DFT results

Formula	Case	Method	Remark	Thermodynamically stable charge state for all Fermi levels in the Si0.75Ge0.25 gap [e]
an O vacancy near the interface of SiO2 on Si0.75Ge0.25(001) strained to Si	0.2 Å into the Si0.75Ge0.25 from interface 2, at a site bonded to 2 Si	TASK	one site in one model; shallow levels aren't counted	0.00
Si dangling bond (backed by two Ge and one O) with As in place of the Si near the interface of HfO2/SiO2 on Si0.75Ge0.25(001) strained to Si	depth 0.4 Å in Si0.75Ge0.25, interface 4 = lower (001) Si0.75Ge0.25 face meeting SiO2	DFT-HSE06	one site in one model; shallow levels aren't counted	0.00